{"formula": "tetragonal Cd5OS4", "sg": "I-4m2, No. 119", "case": "substitutional Co impurity at the Cd site, site multiplicity 4, Wyckoff letter e, coordinates 0 0 0.22", "xc": "r2SCAN with HSE06 band edges", "remark": "further charges may be stable", "(+2/+1) double donor level above the valence band [eV]": 0.02, "(+2/+1) double donor level below the conduction band [eV]": 1.73}
{"formula": "diamond cubic Si", "sg": "Fd-3m", "case": "Er on Si's site", "xc": "r2SCAN with HSE06 band edges", "remark": "4f levels left out", "(+1/0) donor level above the valence band [eV]": 0.41, "(+1/0) donor level below the conduction band [eV]": 0.73, "(0/-1) acceptor level above the valence band [eV]": 0.63, "(0/-1) acceptor level below the conduction band [eV]": 0.51, "measured": "Si (Fd-3m): defect level below the conduction band = 170 meV (for Er, donor, Er-related defect, thermal activation energy of photocurrent, junction photocurrent spectroscopy)"}